Relaxed structures from a DFT study of the reaction O-SiMe(NMe2)2* + NH3 → O-SiMe(NH2)(NMe2)* + HNMe2 (co-reactant's ligand exchange; following O-H* + SiMe(NMe2)3 → O-SiMe(NMe2)2* + HNMe2; the grafted Si is bonded to one O of the surface) on α-cristobalite SiO2(101) with 4.9 single silanols per nm²

They can include metastable forms, forms that only their symmetry keeps from distorting, and reference structures, such as a clean host or a free molecule. Many lattices were held, and may come from another functional. Learned potentials proposed many of the starting structures, and made any amorphous part.

A slab (5 C, 30 H, 2 N, 64 O and 33 Si atoms), relaxed in r2SCAN+rVV10 with the first 40 atoms held:
134
Lattice="12.8567 0 0 -2.0524 12.6918 0 0 0 25" pbc="T T F"
H 7.08 2.814 6
H 3.353 5.987 6
H -0.375 9.16 6
H 8.755 12.333 6
H 1.73 0.184 6.474
H 10.859 3.357 6.474
H 7.132 6.53 6.474
H 3.405 9.703 6.474
O 5.86 1.102 7.332
O 2.133 4.275 7.332
O 11.262 7.448 7.332
O 7.535 10.621 7.332
Si 6.589 2.542 7.355
Si 2.862 5.715 7.355
Si -0.866 8.888 7.355
Si 8.264 12.061 7.355
Si 2.254 0.295 7.843
O 9.267 0.518 7.774
Si 11.383 3.467 7.843
O 5.539 3.691 7.774
Si 7.656 6.64 7.843
O 1.812 6.864 7.774
Si 3.929 9.813 7.843
O 10.941 10.037 7.774
O 0 2.816 7.898
O 9.129 5.989 7.898
O 5.402 9.162 7.898
O 1.675 12.335 7.898
Si 5.232 0.017 8.345
O 2.383 1.84 8.29
Si 1.505 3.19 8.345
O 11.512 5.013 8.29
Si 10.634 6.363 8.345
O 7.785 8.186 8.29
Si 6.907 9.536 8.345
O 4.058 11.358 8.29
O 7.806 2.577 8.414
O 4.078 5.75 8.414
O 0.351 8.923 8.414
O 9.481 12.096 8.414
Si 9.107 1.722 8.848
O 10.409 2.678 8.865
Si 5.377 4.889 8.854
O 6.679 5.847 8.867
Si 1.651 8.069 8.862
O 2.958 9.018 8.865
Si 10.776 11.238 8.85
O -0.774 12.19 8.867
O 5.283 0.653 9.823
O 1.535 3.827 9.827
O 10.664 7.006 9.823
O 6.904 10.155 9.837
O 8.926 1.153 10.348
O 5.181 4.288 10.344
O 10.53 10.673 10.343
O 1.458 7.549 10.384
Si 4.589 0.375 11.247
O 0.067 2.156 11.225
O 9.155 5.36 11.208
O 1.772 11.641 11.188
Si 0.864 3.568 11.265
Si 9.97 6.76 11.251
O 5.467 8.522 11.323
Si 6.255 9.938 11.298
O 3.547 1.576 11.544
O -0.146 4.783 11.601
O 8.965 7.978 11.582
O 5.259 11.164 11.632
Si 9.396 1.392 11.878
Si 5.636 4.493 11.886
Si 1.903 7.742 11.935
Si 11.046 10.864 11.865
O -0.338 10.24 12.015
O 7.12 3.91 12.146
O 10.856 0.764 12.151
O 9.525 2.961 12.242
O 5.723 6.06 12.249
O 3.369 7.119 12.181
O -1.685 12.427 12.265
O 5.726 0.415 12.399
Si 12.409 1.123 12.371
O 2.017 3.554 12.403
Si 8.662 4.32 12.358
O 11.118 6.747 12.392
Si 4.926 7.453 12.424
O 2.004 9.292 12.395
O 7.436 9.965 12.406
Si 1.176 10.687 12.37
Si 3.335 2.665 12.725
Si -0.405 5.901 12.745
Si 8.748 9.084 12.747
O 8.323 0.648 12.827
O 4.599 3.673 12.828
O 0.843 6.922 12.85
O 10.022 10.076 12.843
Si 5.032 12.3 12.763
O 1.252 11.531 13.745
O -0.206 1.819 13.83
O 8.896 5.021 13.816
O 5.145 8.037 13.923
H 3.154 0.891 14.048
O 3.036 1.857 14.112
H 9.81 4.992 14.138
H 0.707 1.781 14.153
O -0.751 5.161 14.158
H 8.698 7.415 14.24
H 6.056 8.205 14.201
O 8.421 8.337 14.158
O 4.864 11.595 14.197
H -0.42 4.261 14.27
H 1.932 11.351 14.5
H 3.529 9.276 15.122
H 6.745 10.406 15.22
H 5.363 1.426 15.451
H 1.82 9.239 15.592
H 7.107 1.508 15.734
Si 4.346 11.875 15.722
N 2.761 11.111 15.842
C 2.806 9.641 15.854
C 6.186 0.996 16.031
C 6.601 10.307 16.296
H 6.426 9.243 16.524
H 0.797 11.239 16.577
N 5.5 11.139 16.737
H 3.809 0.019 16.787
H 3.084 9.253 16.843
H 7.535 10.601 16.792
C 1.795 11.62 16.82
H 6.011 1.228 17.085
H 2.035 11.305 17.845
C 5.283 11.095 18.169
H 5.036 10.08 18.518
H 4.46 11.756 18.459
H 6.177 11.425 18.715

A slab (5 C, 30 H, 2 N, 64 O and 33 Si atoms), relaxed in r2SCAN+rVV10 with the first 40 atoms held:
134
Lattice="12.8567 0 0 -2.0524 12.6918 0 0 0 27.5" pbc="T T F"
H 7.08 2.814 6
H 3.353 5.987 6
H -0.375 9.16 6
H 8.755 12.333 6
H 1.73 0.184 6.474
H 10.859 3.357 6.474
H 7.132 6.53 6.474
H 3.405 9.703 6.474
O 5.86 1.102 7.332
O 2.133 4.275 7.332
O 11.262 7.448 7.332
O 7.535 10.621 7.332
Si 6.589 2.542 7.355
Si 2.862 5.715 7.355
Si -0.866 8.888 7.355
Si 8.264 12.061 7.355
Si 2.254 0.295 7.843
O 9.267 0.518 7.773
Si 11.383 3.467 7.843
O 5.539 3.691 7.773
Si 7.656 6.64 7.843
O 1.812 6.864 7.773
Si 3.929 9.813 7.843
O 10.941 10.037 7.773
O 0 2.816 7.898
O 9.129 5.989 7.898
O 5.402 9.162 7.898
O 1.675 12.335 7.898
Si 5.232 0.017 8.345
O 2.383 1.84 8.29
Si 1.505 3.19 8.345
O 11.512 5.013 8.29
Si 10.634 6.363 8.345
O 7.785 8.186 8.29
Si 6.907 9.536 8.345
O 4.058 11.358 8.29
O 7.806 2.577 8.414
O 4.078 5.75 8.414
O 0.351 8.923 8.414
O 9.481 12.096 8.414
Si 9.107 1.721 8.849
O 10.408 2.677 8.865
Si 5.377 4.889 8.854
O 6.679 5.847 8.867
Si 1.651 8.069 8.862
O 2.959 9.017 8.865
Si 10.777 11.238 8.851
O -0.774 12.19 8.867
O 5.284 0.653 9.822
O 1.535 3.827 9.827
O 10.665 7.006 9.823
O 6.907 10.155 9.837
O 8.927 1.152 10.35
O 5.178 4.286 10.342
O 10.532 10.672 10.343
O 1.455 7.549 10.383
Si 4.591 0.375 11.246
O 0.068 2.158 11.229
O 9.159 5.359 11.209
O 1.772 11.641 11.187
Si 0.866 3.569 11.267
Si 9.973 6.76 11.252
O 5.469 8.521 11.317
Si 6.258 9.937 11.297
O 3.548 1.576 11.542
O -0.142 4.785 11.603
O 8.968 7.978 11.584
O 5.261 11.163 11.63
Si 9.397 1.39 11.881
Si 5.636 4.489 11.883
Si 1.905 7.742 11.933
Si 11.048 10.865 11.865
O -0.336 10.24 12.017
O 7.121 3.907 12.138
O 10.857 0.763 12.154
O 9.526 2.96 12.242
O 5.726 6.057 12.243
O 3.372 7.117 12.172
O -1.682 12.428 12.263
O 5.729 0.415 12.397
Si 12.41 1.123 12.374
O 2.021 3.555 12.402
Si 8.662 4.319 12.356
O 11.121 6.748 12.392
Si 4.928 7.45 12.416
O 2.007 9.291 12.392
O 7.436 9.962 12.408
Si 1.179 10.686 12.37
Si 3.337 2.664 12.725
Si -0.402 5.903 12.748
Si 8.75 9.084 12.749
O 8.324 0.644 12.829
O 4.602 3.671 12.828
O 10.024 10.078 12.845
Si 5.032 12.297 12.762
O 0.847 6.924 12.853
O 1.26 11.529 13.745
O -0.204 1.815 13.835
O 8.89 5.019 13.815
O 5.144 8.033 13.916
H 3.158 0.889 14.047
O 3.036 1.855 14.11
H 9.801 4.984 14.144
H 0.709 1.775 14.157
O -0.748 5.164 14.161
H 8.703 7.414 14.24
H 6.054 8.201 14.197
O 8.427 8.336 14.161
O 4.857 11.589 14.193
H -0.416 4.265 14.276
H 1.934 11.334 14.503
H 3.542 9.249 15.133
H 6.709 10.342 15.192
H 5.355 1.399 15.468
H 1.83 9.206 15.59
H 7.099 1.488 15.749
Si 4.345 11.854 15.722
N 2.761 11.083 15.843
C 2.812 9.613 15.858
C 6.181 0.971 16.046
C 6.582 10.254 16.271
H 6.389 9.196 16.512
H 0.798 11.199 16.584
H 7.532 10.532 16.746
N 5.507 11.114 16.725
C 1.794 11.589 16.821
H 1.746 12.679 16.782
H 3.084 9.23 16.851
H 6.005 1.199 17.101
H 2.04 11.282 17.847
C 5.312 11.087 18.16
H 5.053 10.08 18.523
H 4.507 11.766 18.457
H 6.222 11.405 18.687

A slab (5 C, 33 H, 3 N, 64 O and 33 Si atoms), relaxed in r2SCAN+rVV10 with the first 40 atoms held:
138
Lattice="12.8567 0 0 -2.0524 12.6918 0 0 0 27.5" pbc="T T F"
H 7.08 2.814 6
H 3.353 5.987 6
H -0.375 9.16 6
H 8.755 12.333 6
H 1.73 0.184 6.474
H 10.859 3.357 6.474
H 7.132 6.53 6.474
H 3.405 9.703 6.474
O 5.86 1.102 7.332
O 2.133 4.275 7.332
O 11.262 7.448 7.332
O 7.535 10.621 7.332
Si 6.589 2.542 7.355
Si 2.862 5.715 7.355
Si -0.866 8.888 7.355
Si 8.264 12.061 7.355
Si 2.254 0.295 7.843
O 9.267 0.518 7.773
Si 11.383 3.467 7.843
O 5.539 3.691 7.773
Si 7.656 6.64 7.843
O 1.812 6.864 7.773
Si 3.929 9.813 7.843
O 10.941 10.037 7.773
O 0 2.816 7.898
O 9.129 5.989 7.898
O 5.402 9.162 7.898
O 1.675 12.335 7.898
Si 5.232 0.017 8.345
O 2.383 1.84 8.29
Si 1.505 3.19 8.345
O 11.512 5.013 8.29
Si 10.634 6.363 8.345
O 7.785 8.186 8.29
Si 6.907 9.536 8.345
O 4.058 11.358 8.29
O 7.806 2.577 8.414
O 4.078 5.75 8.414
O 0.351 8.923 8.414
O 9.481 12.096 8.414
Si 9.109 1.72 8.845
Si 5.381 4.889 8.845
Si 10.775 11.237 8.848
O 10.407 2.681 8.865
O 6.678 5.852 8.865
Si 1.653 8.067 8.859
O 2.955 9.023 8.865
O -0.774 12.188 8.868
O 5.244 0.645 9.826
O 1.541 3.824 9.83
O 10.672 7.014 9.82
O 6.87 10.199 9.828
O 8.954 1.121 10.338
O 5.222 4.25 10.318
O 10.513 10.654 10.329
O 1.493 7.503 10.369
O 9.185 5.387 11.236
Si 4.593 0.443 11.286
O 0.104 2.164 11.263
Si 0.889 3.581 11.281
Si 10 6.785 11.261
O 5.469 8.58 11.319
Si 6.263 9.989 11.311
O 1.786 11.709 11.346
O 3.584 1.67 11.58
O -0.131 4.793 11.606
O 8.996 7.998 11.599
Si 9.465 1.386 11.849
Si 5.708 4.513 11.838
Si 11.088 10.837 11.832
O 5.266 11.184 11.756
Si 1.966 7.718 11.909
O -0.305 10.182 11.914
O 10.913 0.744 12.145
O 7.174 3.897 12.143
O 5.837 6.095 12.099
O 9.6 2.964 12.155
O 3.436 7.1 12.178
O -1.617 12.401 12.209
Si 8.72 4.302 12.348
O 2.065 9.277 12.313
O 5.791 0.542 12.37
Si 12.473 1.086 12.376
O 2.031 3.599 12.427
O 11.16 6.777 12.392
Si 4.999 7.445 12.382
O 7.481 10.011 12.376
Si 1.173 10.632 12.406
Si -0.366 5.925 12.741
Si 8.775 9.124 12.744
O 8.394 0.681 12.833
Si 3.385 2.768 12.761
O 4.644 3.791 12.813
O 0.905 6.918 12.845
O 10.075 10.08 12.848
Si 5.049 12.398 12.806
O 8.972 4.912 13.844
O -0.13 1.708 13.866
O 5.288 7.938 13.898
O 1.088 11.265 13.872
H 9.905 4.953 14.108
H 6.215 8.092 14.136
H 0.778 1.619 14.192
O 3.147 2.061 14.192
O -0.735 5.211 14.164
O 8.393 8.407 14.16
O 4.81 11.887 14.315
H -0.279 4.388 14.372
H 8.817 7.565 14.359
H 3.721 9.677 14.422
H 6.892 1.925 14.533
H 3.897 1.525 14.562
H 1.747 11.18 14.623
H 9.369 1.164 14.887
H 5.706 3.062 15.165
H 9.388 2.725 15.317
H 2.408 8.936 15.346
H 10.739 1.826 15.439
C 6.267 2.152 15.399
C 3.28 9.597 15.411
N 9.733 1.807 15.586
N 5.317 1.054 15.666
Si 4.057 12.178 15.737
N 2.854 10.918 15.901
H 4.016 9.126 16.076
H 6.925 2.355 16.255
H 4.118 2.445 16.678
C 4.474 1.42 16.815
H 8.154 0.175 16.93
H 3.593 0.779 16.861
H 1.27 10.195 17.083
H 5.796 11.135 17.119
C 5.317 12.119 17.088
C 2.208 10.748 17.207
H 1.977 11.703 17.675
H 5.01 1.377 17.776
H 2.848 10.178 17.896
H 4.87 12.3 18.071

A slab (5 C, 33 H, 3 N, 64 O and 33 Si atoms), relaxed in r2SCAN+rVV10 with the first 40 atoms held:
138
Lattice="12.8567 0 0 -2.0524 12.6918 0 0 0 27.5" pbc="T T F"
H 7.08 2.814 6
H 3.353 5.987 6
H -0.375 9.16 6
H 8.755 12.333 6
H 1.73 0.184 6.474
H 10.859 3.357 6.474
H 7.132 6.53 6.474
H 3.405 9.703 6.474
O 5.86 1.102 7.332
O 2.133 4.275 7.332
O 11.262 7.448 7.332
O 7.535 10.621 7.332
Si 6.589 2.542 7.355
Si 2.862 5.715 7.355
Si -0.866 8.888 7.355
Si 8.264 12.061 7.355
Si 2.254 0.295 7.843
O 9.267 0.518 7.773
Si 11.383 3.467 7.843
O 5.539 3.691 7.773
Si 7.656 6.64 7.843
O 1.812 6.864 7.773
Si 3.929 9.813 7.843
O 10.941 10.037 7.773
O 0 2.816 7.898
O 9.129 5.989 7.898
O 5.402 9.162 7.898
O 1.675 12.335 7.898
Si 5.232 0.017 8.345
O 2.383 1.84 8.29
Si 1.505 3.19 8.345
O 11.512 5.013 8.29
Si 10.634 6.363 8.345
O 7.785 8.186 8.29
Si 6.907 9.536 8.345
O 4.058 11.358 8.29
O 7.806 2.577 8.414
O 4.078 5.75 8.414
O 0.351 8.923 8.414
O 9.481 12.096 8.414
Si 5.38 4.891 8.845
Si 10.774 11.237 8.85
Si 9.108 1.72 8.851
O 10.409 2.678 8.867
O 6.68 5.85 8.866
Si 1.652 8.066 8.86
O 2.955 9.021 8.866
O -0.774 12.188 8.87
O 5.25 0.642 9.828
O 1.542 3.82 9.831
O 10.684 7.01 9.821
O 6.887 10.189 9.829
O 5.207 4.268 10.325
O 10.503 10.66 10.333
O 8.94 1.151 10.356
O 1.483 7.503 10.369
O 0.115 2.129 11.245
O 9.217 5.341 11.206
Si 4.595 0.409 11.283
Si 0.888 3.553 11.276
Si 10.012 6.752 11.257
O 5.471 8.552 11.295
Si 6.269 9.961 11.304
O 1.785 11.675 11.306
O 3.581 1.63 11.59
O -0.142 4.753 11.613
O 8.991 7.951 11.598
O 5.275 11.163 11.726
Si 5.701 4.511 11.845
Si 11.069 10.822 11.84
Si 9.438 1.377 11.881
Si 1.953 7.703 11.912
O -0.32 10.173 11.91
O 10.896 0.739 12.139
O 7.172 3.902 12.121
O 5.822 6.086 12.15
O 9.579 2.946 12.246
O 3.426 7.089 12.169
O -1.646 12.38 12.25
Si 8.714 4.304 12.349
O 2.047 9.258 12.335
O 5.78 0.491 12.38
Si 12.454 1.076 12.371
O 2.035 3.576 12.418
O 11.163 6.744 12.396
Si 4.984 7.447 12.38
O 7.474 9.962 12.383
Si 1.163 10.621 12.386
Si -0.365 5.887 12.748
Si 8.771 9.073 12.745
Si 3.386 2.745 12.751
O 4.652 3.756 12.816
O 0.902 6.885 12.843
O 10.062 10.042 12.846
Si 5.044 12.347 12.805
O 8.374 0.648 12.853
O -0.157 1.744 13.844
O 8.936 5.002 13.813
O 1.095 11.286 13.84
O 5.254 7.988 13.887
H 9.853 4.981 14.128
H 6.179 8.14 14.131
H 0.745 1.643 14.181
O 3.133 2.05 14.192
O -0.705 5.162 14.173
O 8.41 8.335 14.157
H -0.352 4.27 14.288
H 8.717 7.425 14.252
O 4.793 11.756 14.285
H 3.859 1.476 14.545
H 1.787 11.152 14.565
H 3.814 9.342 14.93
H 5.915 1.695 15.463
H 2.197 8.906 15.499
N 5.297 0.906 15.628
C 3.098 9.482 15.739
Si 4.038 12.058 15.703
N 2.751 10.899 15.884
H 1.666 0.492 16.059
H 2.856 2.5 16.262
H 4.672 1.153 16.403
H 3.53 9.071 16.663
H 0.875 10.581 16.777
C 1.56 1.121 16.946
H 0.63 1.708 16.854
H 6.109 12.642 16.907
H 5.776 10.914 17.021
C 1.815 11.102 16.992
C 5.312 11.905 17.038
N 2.749 1.95 17.111
H 1.585 12.161 17.123
H 1.449 0.462 17.813
H 2.213 10.708 17.938
H 4.873 12.059 18.028
H 1.725 3.47 18.225
C 2.634 2.846 18.254
H 3.504 3.505 18.297
H 2.607 2.259 19.177

A slab (5 C, 33 H, 3 N, 64 O and 33 Si atoms), relaxed in r2SCAN+rVV10 with the first 40 atoms held:
138
Lattice="12.8567 0 0 -2.0524 12.6918 0 0 0 27.5" pbc="T T F"
H 7.08 2.814 6
H 3.353 5.987 6
H -0.375 9.16 6
H 8.755 12.333 6
H 1.73 0.184 6.474
H 10.859 3.357 6.474
H 7.132 6.53 6.474
H 3.405 9.703 6.474
O 5.86 1.102 7.332
O 2.133 4.275 7.332
O 11.262 7.448 7.332
O 7.535 10.621 7.332
Si 6.589 2.542 7.355
Si 2.862 5.715 7.355
Si -0.866 8.888 7.355
Si 8.264 12.061 7.355
Si 2.254 0.295 7.843
O 9.267 0.518 7.773
Si 11.383 3.467 7.843
O 5.539 3.691 7.773
Si 7.656 6.64 7.843
O 1.812 6.864 7.773
Si 3.929 9.813 7.843
O 10.941 10.037 7.773
O 0 2.816 7.898
O 9.129 5.989 7.898
O 5.402 9.162 7.898
O 1.675 12.335 7.898
Si 5.232 0.017 8.345
O 2.383 1.84 8.29
Si 1.505 3.19 8.345
O 11.512 5.013 8.29
Si 10.634 6.363 8.345
O 7.785 8.186 8.29
Si 6.907 9.536 8.345
O 4.058 11.358 8.29
O 7.806 2.577 8.414
O 4.078 5.75 8.414
O 0.351 8.923 8.414
O 9.481 12.096 8.414
Si 9.106 1.722 8.847
Si 10.776 11.237 8.849
O 10.409 2.675 8.866
Si 5.374 4.889 8.852
O 6.679 5.843 8.867
Si 1.654 8.07 8.858
O 2.959 9.021 8.863
O -0.775 12.19 8.867
O 5.296 0.662 9.818
O 1.507 3.822 9.834
O 10.674 6.988 9.83
O 6.923 10.161 9.835
O 8.918 1.147 10.346
O 5.147 4.287 10.335
O 10.534 10.653 10.335
O 1.482 7.546 10.378
Si 4.604 0.377 11.24
O 9.174 5.348 11.237
O 1.775 11.651 11.163
O 0.074 2.176 11.291
Si 0.873 3.589 11.298
Si 10.004 6.739 11.271
O 5.535 8.49 11.31
Si 6.294 9.92 11.299
O 3.566 1.575 11.547
O 8.998 7.962 11.594
O 5.278 11.129 11.638
O -0.119 4.806 11.669
Si 11.071 10.844 11.849
Si 9.4 1.366 11.873
Si 5.653 4.462 11.863
Si 1.959 7.759 11.916
O 7.135 3.846 12.037
O -0.31 10.219 11.986
O 10.859 0.723 12.129
O 5.768 6.024 12.247
O 3.423 7.125 12.157
O -1.661 12.412 12.227
O 9.534 2.927 12.268
Si 1.199 10.683 12.34
O 5.745 0.392 12.389
Si 12.408 1.088 12.374
O 2.057 3.564 12.4
Si 8.656 4.288 12.352
O 11.151 6.737 12.409
Si 4.984 7.427 12.412
O 2.068 9.315 12.355
O 7.476 9.959 12.406
Si 3.36 2.663 12.73
O 8.338 0.615 12.834
O 4.638 3.652 12.837
Si -0.341 5.951 12.804
Si 8.784 9.072 12.752
O 10.061 10.063 12.848
Si 5.042 12.27 12.759
O 0.901 6.978 12.852
O 1.263 11.521 13.721
O 8.846 4.968 13.815
O 12.581 1.692 13.883
O 5.211 8.014 13.909
H 3.139 0.885 14.038
O 3.055 1.853 14.115
H 0.632 1.88 14.162
H 6.128 8.157 14.183
O 8.452 8.328 14.166
O 4.861 11.568 14.194
O -0.476 5.326 14.291
H 8.767 7.419 14.258
H 9.411 4.442 14.44
H 11.573 4.833 14.484
H 1.928 11.315 14.474
H 11.137 2.732 14.903
H 3.572 9.231 15.105
H 6.762 10.434 15.232
H 5.248 1.361 15.443
N 10.422 3.283 15.386
H 1.853 9.159 15.535
H 6.995 1.503 15.634
H 9.646 2.646 15.552
Si 4.32 11.845 15.708
C 2.826 9.573 15.825
N 2.759 11.042 15.836
C 6.109 0.966 15.99
H 10.795 3.519 16.3
C 6.626 10.359 16.311
H 0.778 11.146 16.529
H 6.49 9.297 16.567
N 5.496 11.162 16.737
H 3.088 9.174 16.815
H 7.552 10.699 16.795
C 1.77 11.523 16.803
H 1.728 12.614 16.796
H 5.979 1.218 17.047
H 1.989 11.184 17.825
C 5.264 11.122 18.165
H 4.402 11.739 18.438
H 5.068 10.099 18.523
H 6.132 11.505 18.72

A slab (5 C, 33 H, 3 N, 64 O and 33 Si atoms), relaxed in r2SCAN+rVV10 with the first 40 atoms held:
138
Lattice="12.8567 0 0 -2.0524 12.6918 0 0 0 27.5" pbc="T T F"
H 7.08 2.814 6
H 3.353 5.987 6
H -0.375 9.16 6
H 8.755 12.333 6
H 1.73 0.184 6.474
H 10.859 3.357 6.474
H 7.132 6.53 6.474
H 3.405 9.703 6.474
O 5.86 1.102 7.332
O 2.133 4.275 7.332
O 11.262 7.448 7.332
O 7.535 10.621 7.332
Si 6.589 2.542 7.355
Si 2.862 5.715 7.355
Si -0.866 8.888 7.355
Si 8.264 12.061 7.355
Si 2.254 0.295 7.843
O 9.267 0.518 7.773
Si 11.383 3.467 7.843
O 5.539 3.691 7.773
Si 7.656 6.64 7.843
O 1.812 6.864 7.773
Si 3.929 9.813 7.843
O 10.941 10.037 7.773
O 0 2.816 7.898
O 9.129 5.989 7.898
O 5.402 9.162 7.898
O 1.675 12.335 7.898
Si 5.232 0.017 8.345
O 2.383 1.84 8.29
Si 1.505 3.19 8.345
O 11.512 5.013 8.29
Si 10.634 6.363 8.345
O 7.785 8.186 8.29
Si 6.907 9.536 8.345
O 4.058 11.358 8.29
O 7.806 2.577 8.414
O 4.078 5.75 8.414
O 0.351 8.923 8.414
O 9.481 12.096 8.414
Si 9.105 1.722 8.851
O 10.411 2.674 8.865
Si 5.372 4.888 8.851
O 6.679 5.841 8.867
Si 1.656 8.073 8.851
O 2.959 9.024 8.864
Si 10.775 11.236 8.851
O -0.775 12.19 8.867
O 5.289 0.664 9.817
O 1.525 3.801 9.842
O 10.689 6.968 9.841
O 6.925 10.158 9.835
O 5.112 4.289 10.328
O 10.533 10.651 10.337
O 8.913 1.166 10.356
O 1.489 7.547 10.369
Si 4.589 0.384 11.236
O 9.168 5.324 11.223
O 1.74 11.669 11.154
O 0.06 2.174 11.304
Si 0.874 3.575 11.297
Si 9.999 6.71 11.275
O 5.522 8.488 11.301
Si 6.29 9.914 11.296
O 3.558 1.588 11.549
O -0.095 4.82 11.634
O 9.003 7.944 11.582
O 5.276 11.126 11.629
Si 5.637 4.46 11.849
Si 9.379 1.383 11.891
Si 1.963 7.78 11.901
Si 11.053 10.839 11.858
O 7.11 3.823 11.979
O -0.323 10.221 12.005
O 10.839 0.74 12.14
O 5.761 6.022 12.233
O 3.415 7.131 12.166
O -1.689 12.406 12.239
O 9.501 2.937 12.312
O 2.072 9.336 12.335
Si 1.187 10.694 12.335
O 5.726 0.379 12.388
Si 12.388 1.089 12.394
O 2.034 3.558 12.433
Si 8.612 4.297 12.358
O 11.127 6.69 12.443
Si 4.982 7.425 12.406
O 7.468 9.933 12.407
Si 3.354 2.665 12.739
Si 8.777 9.041 12.75
O 8.318 0.61 12.834
O 4.62 3.67 12.839
Si -0.332 5.953 12.77
O 0.884 7.013 12.826
O 10.046 10.044 12.849
Si 5.029 12.263 12.753
O 1.267 11.528 13.72
O 8.709 5.03 13.791
O 12.575 1.685 13.902
O 5.212 8.008 13.904
H 3.174 0.887 14.053
O 3.071 1.854 14.128
H 0.632 1.726 14.217
O -0.458 5.273 14.25
H 8.681 7.327 14.18
H 6.129 8.151 14.179
O 8.456 8.271 14.15
O 4.845 11.546 14.18
H 9.203 4.5 14.511
H 0.333 4.797 14.521
H 1.929 11.304 14.467
H 10.559 2.823 15.058
H 3.523 9.178 15.102
H 6.799 10.43 15.14
H 5.35 1.324 15.516
N 10.207 3.666 15.505
H 10.992 4.311 15.534
H 1.795 9.153 15.505
Si 4.333 11.763 15.713
H 7.095 1.397 15.774
C 2.776 9.533 15.814
N 2.753 11.003 15.842
C 6.179 0.877 16.074
C 6.665 10.272 16.21
H 6.584 9.188 16.388
H 9.938 3.429 16.453
H 0.767 11.145 16.513
H 7.571 10.623 16.724
N 5.489 10.974 16.683
H 3.01 9.115 16.803
C 1.763 11.503 16.797
H 1.742 12.594 16.79
H 6.02 1.081 17.136
H 1.962 11.16 17.823
C 5.248 10.806 18.099
H 5.108 9.747 18.368
H 4.348 11.347 18.41
H 6.086 11.19 18.699

A slab (5 C, 33 H, 3 N, 64 O and 33 Si atoms), relaxed in r2SCAN+rVV10 with the first 40 atoms held:
138
Lattice="12.8567 0 0 -2.0524 12.6918 0 0 0 27.5" pbc="T T F"
H 7.08 2.814 6
H 3.353 5.987 6
H -0.375 9.16 6
H 8.755 12.333 6
H 1.73 0.184 6.474
H 10.859 3.357 6.474
H 7.132 6.53 6.474
H 3.405 9.703 6.474
O 5.86 1.102 7.332
O 2.133 4.275 7.332
O 11.262 7.448 7.332
O 7.535 10.621 7.332
Si 6.589 2.542 7.355
Si 2.862 5.715 7.355
Si -0.866 8.888 7.355
Si 8.264 12.061 7.355
Si 2.254 0.295 7.843
O 9.267 0.518 7.773
Si 11.383 3.467 7.843
O 5.539 3.691 7.773
Si 7.656 6.64 7.843
O 1.812 6.864 7.773
Si 3.929 9.813 7.843
O 10.941 10.037 7.773
O 0 2.816 7.898
O 9.129 5.989 7.898
O 5.402 9.162 7.898
O 1.675 12.335 7.898
Si 5.232 0.017 8.345
O 2.383 1.84 8.29
Si 1.505 3.19 8.345
O 11.512 5.013 8.29
Si 10.634 6.363 8.345
O 7.785 8.186 8.29
Si 6.907 9.536 8.345
O 4.058 11.358 8.29
O 7.806 2.577 8.414
O 4.078 5.75 8.414
O 0.351 8.923 8.414
O 9.481 12.096 8.414
Si 9.109 1.724 8.841
O 10.409 2.681 8.863
Si 5.377 4.89 8.857
O 6.68 5.847 8.865
Si 1.648 8.066 8.855
O 2.957 9.015 8.868
Si 10.777 11.238 8.852
O -0.774 12.189 8.867
O 5.291 0.638 9.829
O 1.551 3.824 9.828
O 10.678 7.006 9.821
O 6.872 10.163 9.842
O 8.942 1.142 10.333
O 10.532 10.671 10.344
O 5.189 4.307 10.355
O 1.43 7.498 10.353
O 0.133 2.114 11.221
O 9.188 5.339 11.196
O 1.786 11.628 11.209
Si 4.619 0.351 11.264
Si 0.903 3.54 11.272
Si 10.001 6.74 11.253
O 5.507 8.48 11.323
Si 6.27 9.911 11.321
O 3.579 1.554 11.565
O -0.131 4.731 11.62
O 8.994 7.948 11.601
O 5.256 11.089 11.765
Si 9.441 1.38 11.85
Si 5.664 4.482 11.896
Si 1.914 7.682 11.889
Si 11.078 10.834 11.861
O -0.31 10.195 11.975
O 10.901 0.746 12.109
O 7.152 3.893 12.122
O 3.384 7.044 12.082
O 9.568 2.947 12.225
Si 8.694 4.3 12.343
O 5.753 6.042 12.305
O 2.038 9.231 12.322
O -1.643 12.392 12.279
O 5.763 0.392 12.406
Si 12.452 1.089 12.363
O 2.057 3.537 12.408
O 11.152 6.716 12.389
Si 4.916 7.42 12.402
O 7.478 9.935 12.396
Si 1.205 10.627 12.36
Si 3.372 2.646 12.742
O 8.373 0.636 12.789
O 4.639 3.651 12.838
Si -0.38 5.861 12.752
O 0.879 6.871 12.842
Si 8.784 9.058 12.761
O 10.059 10.05 12.849
Si 5.067 12.303 12.824
O -0.189 1.789 13.826
O 8.919 4.994 13.806
O 1.344 11.361 13.786
O 5.004 8.05 13.902
H 3.263 0.902 14.13
O 3.072 1.856 14.138
H 9.83 4.964 14.135
H 0.713 1.731 14.174
O -0.73 5.139 14.173
H 5.885 8.262 14.236
O 8.462 8.329 14.18
H -0.402 4.238 14.292
H 8.709 7.398 14.259
O 4.96 11.792 14.351
H 1.872 10.787 14.486
H 7.462 11.366 14.458
H 7.443 2.198 14.731
H 3.381 9.31 14.821
H 8.605 12.62 14.97
H 5.754 1.832 15.059
C 7.898 11.856 15.327
N 2.757 9.873 15.396
C 6.77 1.728 15.453
Si 5.222 12.652 15.75
H 8.474 11.104 15.885
H 2.259 9.243 16.015
H 3.352 10.487 15.957
N 6.861 12.431 16.162
H 6.822 2.31 16.379
H 4.623 0.502 16.564
N 4.26 12.025 17.038
H 10.122 1.231 17.058
C 9.438 0.414 17.333
C 2.966 12.59 17.383
H 2.236 11.796 17.591
H 5.751 10.75 17.774
H 8.627 0.841 17.931
H 7.943 12.41 17.977
C 4.774 11.138 18.066
H 4.096 10.287 18.228
H 5.075 0.535 18.28
H 4.88 11.657 19.03
